Computed values

Y2ZrO5 (Pnma) by r2SCAN → volume 12 Å³ per atom
TmPt3Si2 (Imma) by r2SCAN → volume 17 Å³ per atom
CIF3 (Cmce) by r2SCAN+rVV10 → volume 20 Å³ per atom
ZnAlSbS (R3m) by r2SCAN → volume 25 Å³ per atom